Simulation summary

With hybrid DFT (HSE06), we obtain for Ag2CaGeS4 in No. 23 a high-frequency relative permittivity of 5.81, a refractive index of 2.41, a refractive index anisotropy (Δn) of 0.237, a below-gap reflectance of 0.171 and an electronic polarisability of 25.8 Å³ per formula unit.